Task: estimate the SOGGA11 result for neutral V_Sb in Y5Sb3 (P6_3/mcm, no. 193) (32-atom cell, Sb-rich) (remark: doubtful: it includes the strain energy of another functional's geometry).
Answer: ΔE_f 4.07 eV

Q: What does DFT-PBEsol give for a slab cut parallel to the (0001) plane of Ti3W4 (about 13 Å thick ({111} on the underlying cubic axes))?
A: The DOS within ~0.2 eV of E_F is 0.964 states/eV per atom.

Q: What does DFT-PBEsol give for neutral V_Co in CoIn6 (P4/mmm, no. 123) (28-atom cell)?
A: The DOS within ~0.4 eV of E_F is 0.573 states/eV per atom.

Task: estimate the PET-OMat-S (machine-learned potential) result for Se substituting for As (site 2 of 3) in In8As7Sb (R3) (1 in 14).
Answer: substitution energy -0.68 eV

Task: estimate the WC result for a (110)-oriented surface of LaYAgZn (P4mm, no. 99) (5.1 Å film).
Answer: theoretical band-gap energy 0.00 eV

Task: estimate the r2SCAN+SOC result for a neutral Hf vacancy (next to 8 Zn) in Hf4IrZn3 (Pmmm) (32-atom cell, from the pure elements) (remark: doubtful: it includes the strain energy of another functional's geometry).
Answer: ΔE_f 1.33 eV

Q: What does hybrid DFT (HSE06) give for Ca12SnSi3O4 (Im-3m, no. 229)?
A: The absorption edge at α = 10 μm⁻¹ is 0.692 eV, the spectral reflectance at 589 nm is 32.54 %, the refractive index at 589 nm is 2.925, the extinction coefficient at 589 nm is 1.392, the refractive index at 193 nm is 1.049 and the extinction coefficient at 193 nm is 1.513.

Task: estimate the r2SCAN+SOC result for neutral V_In in Au2Zn2In (I4/mmm, no. 139) (25-atom cell).
Answer: DOS within ~0.4 eV of E_F 0.297 states/eV per atom

Q: What does hybrid DFT (HSE06) give for Ti substituting for Al in Sr3Al2As4 (C2/c) (1 in 8)?
A: The theoretical widest band gap in the vicinity of the Fermi level is 1.489 eV, the theoretical E_LUMO − E_HOMO is 1.489 eV, the cell spin magnetic moment is 1 Bohr magnetons and the maximum local spin moment is 0.824 Bohr magnetons.

Task: estimate the HSE12 result for a 2D sheet of InRhF6 (C2/m, no. 12) (1 layer) (remark: doubtful).
Answer: harmonic average of the effective mass of holes over crystal directions 4.539 m_0

Q: What does r2SCAN+rVV10 give for neutral V_Mo in MoCuAl2 (Cmmm, no. 65) (32-atom cell)?
A: The DOS within ~0.4 eV of E_F is 0.338 states/eV per atom.

Task: estimate the hybrid DFT (HSE06) result for a (11-20)-oriented surface of RbScS2 (R-3m, no. 166) (9.5 Å film).
Answer: ionization potential (IP) 4.74 eV

Q: What does AM05 give for Ba3SrMg2S4Br4 (Amm2, no. 38) (remark: doubtful: it includes the strain energy of another functional's geometry)?
A: The mixing energy relative to Ba2MgS2Br2 and Sr2MgS2Br2 in the I4/mmm structure is 1.725 meV atom⁻¹.

Task: estimate the DFT (r2SCAN) result for neutral Cu_i in cubic potassium bismuthide (32-atom cell) (remark: doubtful: the moment doesn't fit the electron count, so bands are partly filled on this k-mesh).
Answer: cell spin magnetic moment 0.500 Bohr magnetons and maximum local spin moment 0.038 Bohr magnetons

Task: estimate the DFT-PBEsol result for a (11-20)-oriented surface of mitrofanovite Pt3Te4 (R-3m, no. 166) (4.0 Å film).
Answer: DOS within ~0.2 eV of E_F 0.734 states/eV per atom

Q: What does r2SCAN+D4 give for neutral V_C (site 6 of 7) in Si5C7 (Pm, no. 6) (24-atom cell, Si-rich)?
A: The ΔE_f is 2.26 eV.

Q: What does hybrid DFT (HSE06) give for the (11-20) surface of Hf3C2 (R-3m) (9.8 Å film)?
A: The WF is 3.23 eV.

Task: estimate the DFT (r2SCAN) result for Ga substituting for Ti in NiAs-type TiSe (P63/mmc) (1 in 18).
Answer: DOS within ~0.4 eV of E_F 0.741 states/eV per atom

Q: What does hybrid DFT (HSE06) give for a (010)-oriented surface of InAlPAs (Cm, no. 8) (10.2 Å film)?
A: The mean nearest-neighbour distance is 2.422 Å, the film thickness t from the outermost nuclear positions is 8.869 Å and the separation of the closest pair of atoms is 2.314 Å.

Task: estimate the DD-r2SCANH result for Li_Te (6-fold site) in Te4O9 (R-3, no. 148) (1 in 8).
Answer: theoretical widest band gap in the vicinity of the Fermi level 2.619 eV, theoretical E_LUMO − E_HOMO 0.610 eV, cell spin magnetic moment 0.993 Bohr magnetons and maximum local spin moment 0.072 Bohr magnetons

Task: estimate the vdW-DF result for YGaN2 (P3_121, no. 152) (remark: doubtful).
Answer: harmonic average of the effective mass of holes over crystal directions 1.820 m_0

Task: estimate the DFT (r2SCAN) result for S_Se (next to 2 Bi, 3 In and 1 La) in LaIn2BiSe4 (P2/m, no. 10) (1 in 16).
Answer: lattice parameter a 7.484 Å

Q: What does hybrid DFT (HSE06) give for SrAuO2 (C2/m)?
A: The theoretical widest band gap in the vicinity of the Fermi level is 3.088 eV and the theoretical E_LUMO − E_HOMO is 3.088 eV.

Task: estimate the r2SCAN+SOC result for neutral Ge_i in Ca2PdCu4Ge3 (P-4m2, no. 115) (30-atom cell).
Answer: DOS within ~0.4 eV of E_F 0.361 states/eV per atom

Q: What does DFT-PBEsol give for Cd_In in Ag5In (R32, no. 155) (1 in 4)?
A: The DOS within ~0.4 eV of E_F is 0.256 states/eV per atom.

Q: What does DFT (r2SCAN) give for Cd_Tl (4-fold site) in tetragonal thallium monosulfide (I4/mcm, no. 140) (1 in 16)?
A: The lattice parameter a is 7.769 Å, the c-axis lattice parameter is 6.892 Å, the average distance from the dopant site to its 4 nearest neighbors is 2.590 Å and the volumetric strain based on volume per atom is -2.663 %.

Task: estimate the r2SCAN+rVV10 result for neutral V_Ni (site 1 of 2) in PtNi2Ga (I-4m2, no. 119) (32-atom cell).
Answer: DOS within ~0.4 eV of E_F 1.106 states/eV per atom

Q: What does hybrid DFT (HSE06) give for the (100) surface of Li2SrAsH (Cmcm) (8.4 Å film)?
A: The film thickness t from the outermost nuclear positions is 6.410 Å and the separation of the closest pair of atoms is 1.806 Å.

Q: What does DFT-PBEsol give for a (10-11)-oriented surface of Ba4Zn2In (R-3m, no. 166) (4.9 Å film)?
A: The DOS within ~0.2 eV of E_F is 1.176 states/eV per atom.

Task: estimate the SevenNet-0 (machine-learned potential) result for Ca2CdSbBr3 (P4/mmm, no. 123).
Answer: incompressibility 32 GPa

Q: What does rev-vdW-DF2 give for a slab cut parallel to the (11-20) plane of LaTaSi3 (about 9 Å thick (on the ordered crystal's own axes), with Ge for the outermost Si)?
A: The WF is 4.37 eV.

Task: estimate the DFT-PBEsol result for a (100)-oriented surface of BaZrN2 (P4/nmm, no. 129) (8.3 Å film).
Answer: ionization potential (IP) 2.83 eV